Computed values

## initially clean Si(111)-(2×2) adatom–rest-atom surface after adsorption of 7.8 Br atoms per nm², removal of one surface atom as SiBr(g), 1.53 nm² surface cell
r2SCAN+rVV10 results
remark: not checked against measurements; a rebuilt layer, which a real surface needn't reach; an upper bound
removal energy (at the easiest site found, with any ligands taken from the surface): 4.56 eV